DFT results

At the r2SCAN+rVV10 level, rutile TiO$_2$–HfO$_2$ with (100) superlattice ordering (5/1 cation-layer stacking, stress-free, P2 symmetry, ideal rutile axes) (remark: not checked against measurements; the rutile cell can't hold a distortion that may lower it; functionals disagree on whether it's polar; the cell is polar, so this may be a frozen ferroelectric's response; undoped rutile TiO2 comes out much too soft) shows an ionic polarization from formal charges of 9.7 μC/cm².